Computed values

When V_O in amorphous In-Ga-Zn-O (In:Ga:Zn = 1:3:2 at. ratio) (168-atom model no. 7) is calculated with HSE06 + transition-state theory with r²SCAN prefactors (remark: a learned potential made the glass; not checked against measurements), the log10 of the defect diffusion coefficient in cm²/s for charge state +2 at 100 °C is -19.2, the log10 of the defect diffusion coefficient in cm²/s for charge state +2 at 200 °C is -15.4, the log10 of the defect diffusion coefficient in cm²/s for charge state +2 at 300 °C is -12.9 and the log10 of the defect diffusion coefficient in cm²/s for charge state +2 at 400 °C is -11.2. We ran DD-PBE0 + transition-state theory with r²SCAN prefactors on vacant O site in low-density amorphous InGaZnO₄ (mass density 5.24 g/cm³) (168-atom model no. 1) (remark: a learned potential made the glass; not checked against measurements; corrected for the glass's own relaxation) and found that its log10 of the defect diffusion coefficient in cm²/s for charge state +2 at 100 °C is -20.7, its log10 of the defect diffusion coefficient in cm²/s for charge state +2 at 200 °C is -16.7, its log10 of the defect diffusion coefficient in cm²/s for charge state +2 at 300 °C is -14.2 and its log10 of the defect diffusion coefficient in cm²/s for charge state +2 at 400 °C is -12.4. When V_O in amorphous In-Ga-Zn-O (In:Ga:Zn = 1:1:2 at. ratio) (162-atom model no. 1) is calculated with HISS + transition-state theory with r²SCAN prefactors (remark: a learned potential made the glass; not checked against measurements; corrected for the glass's own relaxation), the log₁₀ D_eff (cm² s⁻¹) at 100 °C, accounting for trapping in charge state 0, with the Fermi level at the conduction-band minimum is -30.3, the log₁₀ D_eff (cm² s⁻¹) at 200 °C, accounting for trapping in charge state 0, with the Fermi level at the conduction-band minimum is -23.7, the log₁₀ D_eff (cm² s⁻¹) at 300 °C, accounting for trapping in charge state 0, with the Fermi level at the conduction-band minimum is -19.4 and the log₁₀ D_eff (cm² s⁻¹) at 400 °C, accounting for trapping in charge state 0, with the Fermi level at the conduction-band minimum is -16.5. When an O vacancy in amorphous Ga-Zn oxide (Ga:Zn = 1:1) (162-atom sample no. 8) is calculated with DD-PBE0 + transition-state theory with r²SCAN prefactors (remark: a learned potential made the glass; not checked against measurements), the log10 of the defect diffusion coefficient in cm²/s for charge state +2 at 100 °C is -31.2, the log10 of the defect diffusion coefficient in cm²/s for charge state +2 at 200 °C is -24.5, the log10 of the defect diffusion coefficient in cm²/s for charge state +2 at 300 °C is -20.2 and the log10 of the defect diffusion coefficient in cm²/s for charge state +2 at 400 °C is -17.2. We ran r²SCAN + transition-state theory on vacant O site in amorphous Ga–Zn oxide (Ga:Zn = 2:1) (168-atom model no. 1) (remark: a learned potential made the glass; not checked against measurements) and found that its log10 of the defect diffusion coefficient in cm²/s for charge state +2 at 100 °C is -27.1, its log10 of the defect diffusion coefficient in cm²/s for charge state +2 at 200 °C is -21.7, its log10 of the defect diffusion coefficient in cm²/s for charge state +2 at 300 °C is -18.1 and its log10 of the defect diffusion coefficient in cm²/s for charge state +2 at 400 °C is -15.6. We ran DD-PBE0 + transition-state theory with r²SCAN prefactors on V_O in amorphous In-Ga-Zn-O (In:Ga:Zn = 5:1:3 at. ratio) (168-atom model no. 6) (remark: a learned potential made the glass; not checked against measurements) and found that its log10 of the defect diffusion coefficient in cm²/s for charge state +2 at 100 °C is -17.6, its log10 of the defect diffusion coefficient in cm²/s for charge state +2 at 200 °C is -13.8, its log10 of the defect diffusion coefficient in cm²/s for charge state +2 at 300 °C is -11.4 and its log10 of the defect diffusion coefficient in cm²/s for charge state +2 at 400 °C is -9.7. We ran HSE06 + transition-state theory with r²SCAN prefactors on V_O in amorphous In-Ga-Zn-O (In:Ga:Zn = 1:2:1 at. ratio) (mean across samples) (remark: a learned potential made the glass; not checked against measurements) and found that its log10 of the defect diffusion coefficient in cm²/s for charge state +2 at 100 °C is -22.1, its log10 of the defect diffusion coefficient in cm²/s for charge state +2 at 200 °C is -17.8, its log10 of the defect diffusion coefficient in cm²/s for charge state +2 at 300 °C is -15.0 and its log10 of the defect diffusion coefficient in cm²/s for charge state +2 at 400 °C is -13.0. When an O vacancy in amorphous In-Ga-Zn oxide (In:Ga:Zn = 5:1:6) (mean over samples) is calculated with r²SCAN + transition-state theory (remark: a learned potential made the glass; not checked against measurements), the log₁₀ D_eff (cm² s⁻¹) at 100 °C, accounting for trapping in charge state 0, with the Fermi level at the conduction-band minimum is -17.5, the log₁₀ D_eff (cm² s⁻¹) at 200 °C, accounting for trapping in charge state 0, with the Fermi level at the conduction-band minimum is -14.1, the log₁₀ D_eff (cm² s⁻¹) at 300 °C, accounting for trapping in charge state 0, with the Fermi level at the conduction-band minimum is -12.0 and the log₁₀ D_eff (cm² s⁻¹) at 400 °C, accounting for trapping in charge state 0, with the Fermi level at the conduction-band minimum is -10.5.